Computed values

Calculations on the reaction Si2H6* → 2 SiH3* on Si-terminated tetragonal MoSi2(112) precovered with 1.8 C6H6 per nm² (periodic surface cell of 1.65 square nanometres) with harmonic transition-state theory on r2SCAN+rVV10//rev-vdW-DF2 (remark: the same calculation in rev-vdW-DF2 missed its lab check on clean surfaces' barriers) yield a log10 k_fwd (s⁻¹) at 200 °C of 0.3, a log10 k_fwd (s⁻¹) at 300 °C of 2.2, a log10 k_fwd (s⁻¹) at 400 °C of 3.6 and a log10 of the reactive sticking probability at 300 °C, assuming no blocking by the layer of -8.9.

Calculations on the gas-phase protolysis MoHCp(CO)3 + N2H4 → MoH(NH2NH)(CO)3 + CpH with r2SCAN-D4//ωB97X-D3(BJ) (remark: the same calculation in ωB97M-V missed its lab check on activation energies; the saddle lies below the separated products) yield a Δ‡H at 298 K (singlet PES, referenced to separated reactants) of 92.7 kJ/mol.

With HSE06 ΔSCF on r2SCAN+rVV10 geometries, we obtain for an F atom (in F5W; bonded to W, and to In of the surface; one of 2 alike) of the adsorbed product of the step O-H* + WF6 → O-WF5* + HF on hydroxyl-terminated bixbyite In2O3(111) with 3.4 bridging OH groups per square nanometer (θ = 0.56 nm⁻²) (remark: not checked against measurements; the product may have lower forms) a chemical shift ΔE_b of the fluorine 1s binding energy relative to fluorine bonded to tungsten in WF6 vapour of -3.03 eV.

Calculations on a (001)-oriented BaTiO3/BaSnO3 perovskite superlattice (3 and 1 cation planes in turn, stress-free, space group Amm2, pseudocubic axes a ≤ b) with PBEsol (remark: not checked against measurements; the cell is polar, so this may be a frozen ferroelectric's response) yield an ionic dipole moment per unit volume from formal charges of 20.3 μC cm⁻².

With r2SCAN, we obtain for polar o-HfO2 co-doped on the cation sublattice with Sr (3.12%) and Mo (3.12%) (zero stress, single Hf30SrMoO64 SQS, single domain, axis 1 ∥ long axis, axis 3 ∥ P (fluorite reference)) (remark: not checked against measurements) an elastic stiffness constant C11 of 311 GPa, an elastic stiffness constant C22 of 388 GPa, an elastic stiffness constant C33 of 380 GPa, an elastic stiffness constant C23 of 125 GPa, an elastic stiffness constant C13 of 88 GPa and an elastic stiffness constant C12 of 118 GPa.

With r2SCAN, we obtain for N on O's site next to Zn on Ga's site in β-Ga2O3 (C2/m) (charge +2, at a 4-fold site of Ga and a 3-fold site of O, C1 symmetry, local vibrational mode: the only one, mainly a stretch of O-N) (remark: its lab check passed, but had no case like this) a harmonic frequency ω of 1310 1/cm, a harmonic vibrational frequency with the defect's ¹⁴N replaced by ¹⁵N of 1285 1/cm and a harmonic LVM frequency with one ¹⁶O located 1.27 Å from the defect N replaced by ¹⁸O of 1277 1/cm.

With r2SCAN-D4/SMD//B3LYP-D4, we obtain for the reaction of the HF2⁻ anion with Ge(OH)–OGeOH (model compound for GeO) that cleaves the Ge–O linkage in water (extra explicit waters: 3, etchant: 1 M, mechanism: associative) (remark: this method missed its lab check; no saddle was found, so a constrained structure stands in for it; in ωB97M-V/SMD it lies below a neighboring minimum, so is no barrier from that side) a ΔG‡(TS1) vs. separated reactants (Ge–F formation + H transfer, 25 °C) of 19.1 kJ/mol.

Calculations on the Lu_Hf–Nb_Hf complex in baddeleyite-type HfO2 (charge +1, spin 1/2, about C1 symmetry, nucleus: Hf with 7 O at 2.06 to 2.18 Å, 2.16 Å from the atom with the most spin) with PBEsol on HSE06 geometries (remark: the isotropic part lacks core polarization) yield a Hf-177 isotropic HFCC of -11.8 MHz and a ¹⁷⁷Hf anisotropic hyperfine parameter b (A∥ = a + 2b) of -0.31 MHz.

Calculations on an O atom (bonded to 1 In, 1 Ga and 2 Zn; 2.58 Å from the defect) at interstitial H (charge -1; as H on metal; nearest metals In at 1.9 Å, In at 2.1 Å, Zn at 2.7 Å, Zn at 2.9 Å and In at 3.1 Å) in amorphous In-Ga-Zn oxide (In:Ga:Zn = 5:1:6) with r2SCAN (remark: not checked against measurements; a learned potential made the glass; usually not the lowest form at this charge; without the cell's charged background, about 0.2 eV higher per unit of positive charge; with the core hole its sign may differ) yield a ΔE_B(O 1s, initial state) with respect to the pristine-film O average of 0.06 eV and an O 1s BE shift (initial state only, same atom, defective minus pristine) of -0.09 eV.

Calculations on decomposition of adsorbed Ir(CH2CHCH2)(CO) to adsorbed Ir(CH2CHCH2) and adsorbed CO on the Ir(100) surface with rev-vdW-DF2 (remark: this method puts whole depositions too far uphill) yield a Δ_rE for separately adsorbed species of -0.06 eV.

With PBEsol, we obtain for the band of the Si-O stretch of OH bonded to Si (mixed with the bend of OH bonded to Si; motion of the slab's own bonds; the lower in wavenumber of 2 such; one mode per cell) at the reacting site after the step O-MoCl4* + N2H4 → O-MoCl3(NHNH2)* + HCl (earlier: MoCl5 binds at O-H and loses Cl as HCl) on OH-terminated α-cristobalite SiO2(101) with 4.9 single Si-OH groups per nm² (slab model with a cell area of 1.6 nm²) (remark: not checked against measurements; the product may have lower forms) an IR intensity per cell with the field normal to the surface of 44 km/mol.

With PBEsol, we obtain for substitutional Ga on the Ag site at the 1/2⟨110⟩ edge dislocation in Ag (Fm-3m, cubic) (b = 1/2⟨110⟩, line direction ⟨112⟩, slip plane (111), defect spacing of 9.9 Å along the line) (remark: the same calculation in r2SCAN missed its lab check) a dislocation binding energy E_b (E_b > 0 means attraction) of 0.13 eV.

Calculations on the clean (2×2) adatom-reconstructed Si(111) surface, with rest atoms, after uptake of 3.9 Br atoms/nm² (in-plane supercell area: 1.53 nm2) with HSE06//r2SCAN+rVV10 (remark: r2SCAN+rVV10 missed its lab check on level shifts) yield a valence band maximum of the slab's upper half relative to vacuum of -5.85 eV and a LUMO level of the upper half of the slab relative to vacuum of -4.51 eV.

Calculations on Co(CH2CHCH2)(CO)3* on Si-terminated CoSi2(111) precovered with 16.1 Si*/nm² (periodic surface cell of 1.49 square nanometres) with r2SCAN+rVV10//rev-vdW-DF2 (remark: the same calculation in rev-vdW-DF2 missed its lab check on clean surfaces; it binds differently on the clean surface) yield a ΔΔE_ads vs. clean surface (positive = weaker binding) of -0.60 eV.

Calculations on C on Hf's site near the interface of monoclinic HfO2(001) on amorphous SiO2 (0.4 Å into the monoclinic HfO2 from interface 2, at a site bonded to 7 O, Fermi level at the VBM of monoclinic HfO2, against graphite and hcp Hf) with r2SCAN (remark: one site in one model; not checked against measurements) yield a ΔH_f (q = -1) of 12.72 eV.

Calculations on the As_C–C_i complex in C (Fd-3m, cubic) (charge -1, Cs symmetry, local vibrational mode: the 5th highest of 5 found about its light atoms, mostly of atoms other than the defect's C) with r2SCAN (remark: the defect has a further local mode, which wasn't calculated) yield a squared amplitude of the normalized mass-weighted eigenvector on a nearby C atom (3rd largest value among 3 such atoms) of 0.03.

With r2SCAN on HSE06 geometries, we obtain for carbon-site fluorine complexed with silicon-site vanadium in 4H-SiC (4H polytype, charge 0, spin 1, on the hexagonal site of Si and the quasi-cubic site of C, about Cs symmetry, nucleus: Si with 4 C at 1.86 to 1.89 Å, 3.05 Å from the atom with the most spin, mean of 2 alike) (remark: the isotropic part lacks core polarization) a ²⁹Si Fermi contact term of -4.91 MHz and an axial spin-dipolar term b of the ²⁹Si A-tensor (A∥ = a_iso + 2b) of -0.43 MHz.

With r2SCAN, we obtain for a freestanding nanowire (growth direction [2-1-10], diameter 1.08 nm) of NbSi2 (P6_222, hexagonal) (30 atoms/cell, cell formula Nb10Si20) (remark: not checked against measurements; partly reconstructed from the ideal cut; magnetic here, unlike the bulk, perhaps spuriously) a formation energy per atom relative to the parent bulk crystal at 0 K of 0.774 eV/atom and an excess energy per unit nominal surface area at 0 K of 2.28 J m-2.

With rev-vdW-DF2, we obtain for Al(C2H5)(acetylacetonate) adsorbed on Al/Ru-terminated RuAl(110) (acac: acetylacetonate) (remark: this method missed its lab check) a formation energy relative to Al(s), CH4(g), H2O(g) and H2(g) of 2.59 eV.

Calculations on a Zn atom (neighbours O at 1.94, 1.97, 1.97 and 1.99 Å; nearest metal Zn at 2.76 Å; 2.33 Å from the defect) at interstitial H (charge +1; as a hydroxyl; nearest metals Zn at 2.3 Å, Zn at 2.3 Å, Zn at 2.6 Å, Zn at 2.6 Å and Zn at 2.7 Å) in amorphous In-Zn mixed oxide with a molar In-to-Zn ratio of 1:5 with HSE06 on r2SCAN geometries (remark: such values missed their lab check; a learned potential made the glass) yield a ⁶⁷Zn quadrupolar coupling constant C_Q of 13.5 MHz and an EFG asymmetry parameter η of 0.66.

Calculations on the Be_B–Si_B complex in h-BN (at the measured lattice, charge -1, spin 1/2, about C1 symmetry, nucleus: N with 1 B at 1.40 Å, 1 Be at 1.57 Å and 1 Si at 1.66 Å, 1.66 Å from the atom with the most spin) with DD-PBE0 on HSE06 geometries (remark: this charge is never the stable one) yield a ¹⁴N Fermi contact hyperfine constant of 12.1 MHz, a nitrogen-14 anisotropic hyperfine parameter (A∥ − a)/2 of 5.39 MHz, a quadrupolar coupling constant C_Q for nitrogen-14 of -2.01 MHz and a spin density integrated over the atom's Voronoi cell of 0.095 electrons.

Calculations on the recoil ejection of Cl from the surface of initially bare Cu(110), then modified (added Cl: 11.2 per nm²) (kick along the outward normal to the Cl atom, which has 2 Cl-Cu bonds to the surface and is outermost, 0.72 nm² cell at 0 K, one trajectory after a recoil of 4.817 eV) with r2SCAN molecular dynamics yield a magnetization integrated over the atomic spheres of the Cl at 10.17 fs of 0.00 μ_B, a magnetization integrated over the atomic spheres of the Cl at 21.81 fs of 0.00 μ_B, a magnetization integrated over the atomic spheres of the Cl at 34.98 fs of 0.00 μ_B, a magnetization integrated over the atomic spheres of the Cl at 49.89 fs of 0.26 μ_B, a magnetization integrated over the atomic spheres of the Cl at 66.52 fs of 0.35 μ_B and a magnetization integrated over the atomic spheres of the Cl at 84.66 fs of 0.36 μ_B.

Calculations on Sn on Sb's site in GaAlSb2 (P-4m2) (an ordered alloy, in the growth that favours it most, with chemical potentials relative to the elements of 0 eV for Sn and -0.41 eV for Sb) with r2SCAN+rVV10 with HSE06 band edges (remark: not checked against measurements) yield a defect formation energy of the 0 charge state for E_F at the valence band edge of 0.97 eV, a defect formation energy of the -1 charge state for E_F at the valence band edge of 1.00 eV and a formation energy (E_F = E_g/2) of 0.46 eV.

With LAK ΔSCF on r2SCAN geometries, we obtain for the nearest metal to an H on metal at an O vacancy holding two H (charge 0) in amorphous InGaZnO4 generated with a cooling rate of 3 K/ps (remark: not checked against measurements; a learned potential made the glass; some sites include a lasting rearrangement of the glass) an In 3d BE shift vs. the defect-free film's In mean (average of 7 In sites) of 0.05 eV and a minimum In 3d core-level shift (CLS) across 7 In sites, referenced to the mean In binding energy in the defect-free film of -0.31 eV.